Computed values

Ca$_6$Mg$_2$N (space group Fm$\bar{3}$m) by r²SCAN => shear modulus 15 GPa, Young's modulus 38 GPa
Mg3CdS4 (space group P-43m) by r²SCAN+rVV10 => shear modulus 19 GPa, Young's modulus 52 GPa